| compound | case | functional | remark | isotropic ¹³C hyperfine coupling a [MHz] | axial ¹³C hyperfine coupling b (A∥ = a + 2b) [MHz] |
|---|---|---|---|---|---|
| 4H-silicon carbide | titanium-chlorine pair (Ti_Si–Cl_C), 4H polytype, charge +1, spin 1, on the quasi-cubic site of C and the quasi-cubic site of Si, about Cs symmetry, nucleus: C with 4 Si at 1.86 to 1.89 Å, 6.72 Å from the atom with the most spin, mean of 2 alike | r²SCAN on HSE06 geometries | the ground state is unsure; in a test radical the isotropic part was over 25% off the all-electron value | 18.2 | 0.64 |